Calculated properties

Calculations on tetragonal WMnFeGa (P-42m) with LDA (remark: doubtful: it includes the strain energy of another functional's geometry) yield a ΔH$_f$ of -0.10 eV per atom.
Calculations on hexagonal TiMoSeTe$_3$ (P-6m2) with rev-vdW-DF2 yield a ΔH$_f$ of -0.53 eV per atom.